Computed values

Task: estimate the r2SCAN result for a Sr_Zr center in monoclinic ZrO2 (charge -2, atom: Zr with 7 O at 1.95 to 2.29 Å, 4.0 Å from the defect).
Answer: Bader charge of Zr (ground state) 2.63 e and change in the Bader charge of Zr (from the perfect crystal) -0.03 e

Q: What does r2SCAN give for Au on Hf's site in HfZrO4 (Pc) (polar orthorhombic phase, Hf and Zr in alternate (001) planes, charge +1)?
A: The Bader charge of Zr (one atom 3.5 Å from the defect's centre) is 2.67 e, the Bader charge of Hf (one atom 3.5 Å from the defect's centre) is 2.65 e, the Bader charge of Hf (one atom 3.6 Å from the defect's centre) is 2.66 e, the Bader charge of O (one atom 3.6 Å from the defect's centre) is -1.31 e, the Bader charge of Zr (one atom 3.7 Å from the defect's centre) is 2.67 e and the Bader charge of O (one atom 4.5 Å from the defect's centre) is -1.30 e.

Task: estimate the r2SCAN result for zirconium on a silicon site at a coherent twin boundary (CTB) on (111) in cubic SiC (F-43m, #216) (rotational twin, charge state 0).
Answer: Bader charge of Zr (on the site nearest the fault plane) 2.03 e, distance from Zr to its nearest atom (on the site nearest the fault plane) 2.103 Å, Bader charge of Zr (far from the fault) 2.02 e, distance from Zr to its nearest atom (far from the fault) 2.107 Å and relaxation volume (far from the fault) 10.9 Å³

Q: What does r2SCAN on r2SCAN+rVV10 geometries give for a Zr atom (in C4H13N2OZr; bonded to 2 N and O, and to 2 O of the surface) of the adsorbed product of the step O-Zr(NMe2)3* + H2O → O-Zr(NMe2)2(OH)* + HNMe2 (earlier: Zr(NMe2)4 binds at O-H and loses NMe2 as HNMe2) on silanol-terminated SiO2 (α-cristobalite, (101) face) with 4.9 single ≡Si–OH sites per nm² (0.61 nm⁻² coverage) (remark: the product may have lower forms)?
A: The Bader charge of Zr (ground state) is 2.51 e, the Bader charge of Zr (with the core hole, counting its charge) is 2.48 e and the adsorbate's gain of Bader electrons with the core hole (which overstates the charge transfer) is 0.28.

Q: What does r2SCAN give for a Zr atom (bonded to 7 O at 2.08 to 2.29 Å; 5.1 Å into the orthorhombic Hf0.5Zr0.5O2 from the electrode's outer plane that the polarization points towards) in a stack of W(001)/orthorhombic Hf0.5Zr0.5O2/W(001) stack (remark: one small model of the interface)?
A: The Bader charge of Zr (ground state) is 2.69 e.

Task: estimate the r2SCAN+rVV10 result for one zirconium atom on a suspended hexagonal BN single layer with a four-atom nanopore centred on a missing B site, its three neighbours also missing (at its final position after adsorption).
Answer: Bader charge of Zr 1.45 e, Hirshfeld moment of Zr 0.00 μB, net spin moment 0 μB, shortest Zr-B distance 2.39 Å and shortest Zr-N distance 2.60 Å